Calculated properties

| Crystal | System | Theory | Bader effective charge of molybdenum in the ground state [e] | Final-state partial charge on Mo from Bader analysis, including the charge of the core hole [e] | Range (max − min) of Mo 3d5/2 shifts over like atoms in the initial-state approximation [eV] |
|---|---|---|---|---|---|
| adsorbate-free Mo (110) facet | surface Mo atom (bonded to 10 Mo, and to F of the adsorbate; 0.2 Å above the adsorbate-free surface's top heavy atom; one of 3 alike) beside intact adsorbed TiF4, surface concentration Γ = 0.89 nm⁻² | r2SCAN on r2SCAN+rVV10 geometries | 0.28 | -0.15 | 0.20 |